Computed values

According to DFT-PBEsol, a neutral O-site vacancy (V$_{O}$) (site 4 of 4) in Lu$_2$Si$_2$O$_7$ [P4$_1$2$_1$2, No. 92] (pure-element reservoirs, 44-atom supercell) has a formation energy of 5.7 eV.

According to DFT-r2SCAN, a neutral P-site vacancy (V$_{P}$) (site 1 of 6) in Ga$_2$B$_5$P$_6$Sb [R3m, No. 160] (pure-element reservoirs, 42-atom supercell) (remark: doubtful: a label or description may not fit the structure that was computed) has a formation energy of 2.8 eV.

According to DFT-PBEsol, a neutral H interstitial in Fr2ZnTe2 [C2/c] (30-atom cell, from the pure elements) has a formation energy of 1.9 eV.

According to DFT-r2SCAN, AuPtLa$_2$Ge$_4$ [P-1, No. 2] has a mass per unit volume of 9.188 g/cm³, an average nearest-neighbor distance ⟨d$_{NN}$⟩ of 2.697 Å, a cell length a of 6.308 Å, a lattice parameter b of 6.309 Å, a unit-cell edge length c of 9.005 Å and a mean interatomic distance between platinum and its 5 nearest neighbouring atoms of 2.509 Å.

According to PET-OMat-S (machine-learned potential), Hf substituting for Zr in Zr2PdAl3 [R-3m] (1 in 8) has a substitution energy E$_{sub}$ of 0.2 eV.

According to DFT-PBEsol, substitutional As on the Bi site (As$_{Bi}$) in Bi$_2$FeO$_6$ [P4$_2$/mnm, No. 136] (1 out of 8) (remark: doubtful) has a substitution energy E$_{sub}$ of -0.3 eV.

At the DFT-r2SCAN level, BaCu2S2 [I4/mmm] (remark: doubtful) shows a calculated maximum gap around the Fermi energy of 0.749 eV. As measured, BaCu2S2 (phase not stated) has a band gap of 2.3 eV.

According to DFT-HSE06, MoZnO$_4$ [C2/m, No. 12] has a cell length a of 10.35 Å, a lattice parameter b of 9.366 Å, a unit-cell edge length c of 7.015 Å and an interaxial angle β in the conventional cell of 106.5 degrees.